Computed values

At the HSE06 hybrid DFT level, Ba3(CN2)2Te in Pnnm shows a calculated least direct gap of 3.14 eV, a calculated band gap with spin-orbit coupling of 3.05 eV, a density of 4.22 g/cm³ and an energy above competing phases of 47 meV/atom.

At the HSE06 hybrid DFT level, Hg2(S3)(SO4) in P-1 shows a calculated least direct gap of 2.33 eV.